First-principles data

rhombohedral AlOsNaH$_6$ [R3] by DFT-r2SCAN → mass per unit volume 5.76 g/cm3, formation energy with respect to competing phases 106 meV/atom, E$_{coh}$ 3.13 eV atom⁻¹
Hg3PCl3 [P-3m1] by r2SCAN with spin-orbit coupling → r2SCAN spin splitting at the valence band maximum 0.000 meV, Rashba spin-orbit coupling strength at the top of the valence band in r2SCAN 0.00 eV Å, conduction-band-edge spin splitting calculated with r²SCAN 0.000 meV, r2SCAN Rashba coefficient α$_R$ at the CBM 0.00 eV Å, valley splitting Δ$_v$ of the valence band edge at the r²SCAN level 0.000 meV
hexagonal RbPbCO$_3$F [P$\bar{6}$m2] by DFT-HSE06 → calculated minimum vertical gap between the valence and conduction bands 4.94 eV
hexagonal InNbZrC [P$\bar{6}$m2] by DFT-r2SCAN → atomic volume 16.9 Å3/atom
trigonal NaSbB$_6$O$_{12}$ [P$\bar{3}$] by r2SCAN+rVV10 → formation energy from the elements -2.35 eV atom⁻¹
hexagonal K$_3$AsI [P6$_3$/mmc] by r2SCAN+rVV10 → atomic volume 40.6 Å3/atom
rhombohedral ZnSrOTe [R3m] by DFT (LDA) → formation energy from the elements -1.78 eV atom⁻¹
tetragonal AgBrCl [I4/mmm] by r2SCAN+rVV10 → atomic volume 26.1 Å3/atom
sulvanite-type TaCu$_3$S$_4$ by DFT-r2SCAN → ε$_∞$ 5.97
tetragonal SnIn$_2$Ca [I4/mmm] by DFT-r2SCAN → formation energy from the elements -0.37 eV atom⁻¹
rhombohedral KSbTe$_2$ [R$\bar{3}$m] by r2SCAN+rVV10 → mass per unit volume 4.93 g/cm3, formation energy with respect to competing phases -12 meV/atom, E$_{coh}$ 2.79 eV atom⁻¹
cubic Ir$_4$Na$_3$Sb$_4$ [I$\bar{4}$3m] by DFT-PBE → net magnetization 0.00 μ_B/atom
rhombohedral HfCaSr$_3$O$_6$ [R$\bar{3}$c] by DFT-r2SCAN (remark: without LO-TO splitting) → top zone-centre optical mode 653 1/cm
orthorhombic W$_3$NaO$_9$ [Pmmm] by r2SCAN+rVV10 → formation energy from the elements -2.27 eV atom⁻¹
LaPtGa3 [I4mm] by DFT-r2SCAN → mass per unit volume 9.00 g/cm3, formation energy with respect to competing phases 8 meV/atom, E$_{coh}$ 4.54 eV atom⁻¹, DOS(E$_F$) 0.43 per eV per atom
orthorhombic NiCs$_2$Sb$_2$ [Cmcm] by r2SCAN+rVV10, from the elastic constants → compressional wave speed in the polycrystal 2.48 km s⁻¹, polycrystalline transverse sound velocity 1.36 km s⁻¹, θ$_D$ from the elastic constants C$_{ij}$ 135 K